Calculated properties

| crystal | system | theory | remark | log10(k_Eyring/s⁻¹) per bond at 80 °C with 1 mol/L etchant |
|---|---|---|---|---|
| HF2⁻ attack on a Si(OH)2F-OSiH3 cluster representing SiO2 with Si–O bond rupture in aqueous medium | extra explicit waters: 2, etchant: 1 M, mechanism: associative | DLPNO-CCSD(T)/CBS//B3LYP-D4 plus ωB97M-V/SMD solvation | this method missed its lab check; the change with temperature is unreliable; rough, as its top isn't a saddle | 6.5 |
| aqueous-phase H2O2 oxidation of the SiH(SiH3)2-SiH3 cluster model of Si at its Si-Si bond | 1 extra explicit H2O, etchant concentration 1 mol/L, multi-step oxidative route | ωB97M-V/C-PCM//B3LYP-D4 | this method missed its lab check; the change with temperature is unreliable | -11.0 |